Simulation summary

When an O atom (bonded to 2 Ga and 1 Zn; 2.83 Å from the defect) at an O vacancy holding one H (charge -1; as H on metal; the missing O was bonded to 1 Ga and 2 Zn; nearest metals Zn at 1.8 Å, Zn at 2.5 Å, Ga at 2.7 Å, Zn at 3.4 Å and Ga at 3.8 Å) in amorphous InGaZnO4 of low density (5.53 g/cm³) is calculated with r²SCAN (remark: such values missed their lab check; a learned potential made the glass; metals trap two of the electrons, and in HSE06 such forms are almost never as stable as charge +1), the ¹⁷O C_Q is 4.51 MHz and the asymmetry parameter of the nuclear quadrupole interaction is 0.62.